Calculated properties

Cs3F8U (space group P6_3mc) was studied in r2SCAN+U, where its site-projected magnetic moment of U equals 0.87 μB.
Pu3Rb3SbSe8 (space group R-3m) was studied in r2SCAN+rVV10, where its site-projected magnetic moment of Pu equals 4.62 μB.
Within r²SCAN, Cu2F7SrTl2 (space group I4/mmm) is found to have a site-projected magnetic moment of Cu of 0.42 μB.
Within r²SCAN, AlMn4V3 (space group Pmmm) is found to have a site-projected magnetic moment of Al of -0.11 μB.